Simulation summary

## O2 on freestanding 1L-WSe2, adsorbed without dissociation, 0.66/nm²
r2SCAN+rVV10 results
shortest nonbonded O···Se distance between adsorbate O and surface Se: 3.59 Å
maximum adsorption-induced O–O bond length change: 0.001 Å